DFT results

PBEsol on HSE06 geometries run on 2H-aluminum nitride, Cr incorporated on the Al sublattice (Cr_Al), charge +1, spin 1, about C3v symmetry, nucleus: Cr with 4 N at 1.86 to 1.89 Å, part of the defect and with the most spin (remark: not checked against measurements) finished: chromium-53 nuclear quadrupole coupling constant (NQCC) = -0.48 MHz
DD-PBE0 on HSE06 geometries run on diamond cubic silicon (Fd-3m), Cr interstitial next to a substitutional Zn dopant (Cr_i–Zn_Si), charge 0, spin 2, about Cs symmetry, nucleus: Cr with 1 Zn at 2.45 Å and 9 Si at 2.54 to 2.84 Å, part of the defect and with the most spin (remark: not checked against measurements) finished: chromium-53 nuclear quadrupole coupling constant (NQCC) = 12.2 MHz